Calculated properties

crystal & symmetry & functional & result \\
\hline
Sc-Rh-Sn compound ScRhSn$_2$ & Cmcm & DFT (r2SCAN) & occupation n_3d per Sc atom 1.8; occupied Sc 3d band centre relative to E$_F$ -2.09 eV; occupation n_4d per Rh atom 8.5; occupied Rh 4d band centre relative to E$_F$ -2.90 eV; occupation n_5s per Sn atom 1.4; occupied Sn 5s band centre relative to E$_F$ -8.18 eV \\
Ba-Sr compound Ba$_7$Sr$_2$ & P$\bar{3}$1m & DFT (r2SCAN) & occupation n_5p per Ba atom 6.0; occupied Ba 5p band centre relative to E$_F$ -14.69 eV \\